Calculated properties

Hf4Ni15Ga in P4/mmm / r2SCAN / hafnium 5d density of states at the Fermi energy per eV per hafnium atom 0.062 / nickel 3d density of states at the Fermi energy per eV per nickel atom 0.27 / gallium 4s density of states at the Fermi energy per eV per gallium atom 0.014 / gallium 4p density of states at the Fermi energy per eV per gallium atom 0.073
MoCr2MnB4 in No. 25 / r2SCAN / cell volume per atom 8.9 Å³/atom
La3AlGe2 in No. 62 / r2SCAN / Vzz(Al) -1.44 ×10²¹ V/m² / ηQ(Al) 0.11 / magnitude of CQ(Al) 5.11 MHz / frequency of the uppermost Al NQR line 1.53 MHz
HfZrCo2 in P4/mmm / r2SCAN / imaginary dielectric function ε2 (interband only) at 3 eV 19 / imaginary dielectric function ε2 (interband only) at 5 eV 13
CdS2O3·2H2O in No. 14 / r2SCAN+rVV10 / band gap pressure coefficient 108 meV/GPa / calculated dE_g/d ln V -3.62 eV / calculated derivative of the smallest direct gap with respect to ln V -3.36 eV / hydrostatic bulk modulus 33.6 GPa
BaMgPd2In4 in No. 38 / r2SCAN / Pd–In nearest-neighbor distance 2.74 Å / Mg–Pd nearest-neighbor distance 2.76 Å / Ba–Pd nearest-neighbor distance 2.90 Å
ZrRuIrSn in No. 119, 193Ir Mössbauer spectrum / r2SCAN / isomeric shift of iridium referred to Ir metal -0.22 mm/s
Mg2NbRh4In in No. 123 / r2SCAN / In 5p PDOS per atom integrated over occupied states 2.5 / centre of gravity of the occupied In 5p states with respect to the Fermi energy -3.68 eV
CaPd6Bi in No. 123 / r2SCAN / DOS(EF) 0.25 per eV per atom
Ba2Pt4Sb3As in No. 115 / r2SCAN / CIELAB lightness 74 / redness (a*) 2 / CIELAB yellow-blue coordinate b* 13 / CIE 1976 a,b chroma 13
CrSbO5 in No. 15 / r2SCAN+U / ratio of bulk modulus to shear modulus 2.07 / P-wave velocity VP 5.07 km/s / transverse sound velocity 2.75 km/s / average elastic wave velocity vm 3.07 km/s / θD 381 K / κ_min 1.0 W m-1 K-1
Y6Cu5Au in No. 65 / r2SCAN / yttrium 4d density of states at the Fermi energy per eV per yttrium atom 0.70 / copper 3d density of states at the Fermi energy per eV per copper atom 0.092 / gold 5d density of states at the Fermi energy per eV per gold atom 0.069